Simulation summary

Compound & Symmetry & Case & Method & Result \\
\hline
IrB2 & Pmmn & - & TM & heat of formation -0.09 eV/atom \\
cubic BaFeO3 & Pm-3m & at 3 GPa & sX-LDA & largest atomic spin magnetic moment 4.424 Bohr magnetons \\
ScNi$_4$Cu & F$\bar{4}$3m, no. 216 & - & mBEEF & calculated bandgap energy 0.00 eV \\
Al$_2$Ir & P4/mmm, no. 123 & - & LDA & electronic DOS in a window of about ±0.4 eV centered on the Fermi energy 0.325 states/eV per atom \\
trigonal Br3 Cl3 Na2 Th1 & P31m & - & rVV10 & heat of formation -2.08 eV/atom \\
Y$_4$Se$_3$SCl$_4$ & Fmm2, no. 42 & - & rVV10 & volume per atom 28.3 Å^3/atom \\
Mg2La2Li2Si3Ge & C2 & - & HSE06 & electronic DOS in a window of about ±0.2 eV centered on the Fermi energy 0.363 states/eV per atom \\
CaLaZn$_3$In & P3m1, no. 156 & - & vdW-DF2 & heat of formation -0.42 eV/atom \\
Al$_4$SiC$_4$ & P6$_3$mc, no. 186 & -0.75% (0001) biaxial strain & PBEsol & minimum optical phonon frequency ω$_{min}$ at the Γ point (imaginary modes negative) 80.29 cm-1 \\
BaGaTaO$_5$ & C2/c, no. 15 & - & r2SCAN+D3(BJ) & reciprocal of the direction-averaged inverse hole effective mass 2.804 m₀ \\
Mg$_4$HgZnO$_6$ & C2/m, no. 12 & - & CAM-B3LYP & calculated bandgap energy 6.16 eV \\
V$_2$Ag$_3$Au$_5$ & Amm2, no. 38 & - & PBEsol+SOC & largest atomic spin magnetic moment 1.400 Bohr magnetons; maximum absolute local orbital moment 0.011 Bohr magnetons \\
ZrZnIn$_2$ & P4/mmm, no. 123 & - & PET-OMat-S (machine-learned potential) & Hill shear modulus 44.62 GPa; VRH-averaged elastic modulus E 112.9 GPa; c$_{11}$ 132.7 GPa; c$_{12}$ 49.17 GPa; c$_{13}$ 54.95 GPa; c$_{33}$ 139.4 GPa \\
Y4InAl2N7 & R3m & - & PBEsol & m$_e$* 0.39 m₀ \\
Mg$_2$Cd$_2$Hg$_2$TeS$_5$ & C2, no. 5 & +3% [010] uniaxial strain, lateral dimensions fixed & r2SCAN & calculated bandgap energy 1.03 eV \\
ordered AlSb$_{0.6}$As$_{0.4}$ & Cm, no. 8 & +1.5% (001) biaxial strain & HSE06 & volume per atom 27.1 Å^3/atom \\